Simulation summary

Compound; Symmetry; Theory; Remark; Result
triclinic Cr8AlIn; P-1, No. 2; r2SCAN meta-GGA; "not the ground state; doubtful"; avg. distance from In to its 14 NNs 2.740 Å
orthorhombic Co4AlIn2Ge; Pmmm, No. 47; r2SCAN meta-GGA; -; avg. distance from In to its 14 NNs 2.767 Å
orthorhombic Co4Al2InGe; Pmmm, No. 47; r2SCAN meta-GGA; -; avg. distance from In to its 14 NNs 2.746 Å
monoclinic V10InGa; C2/m, No. 12; r2SCAN meta-GGA; -; "avg. distance from In to its 14 NNs 2.848 Å; avg. distance from Ga to its 14 NNs 2.829 Å"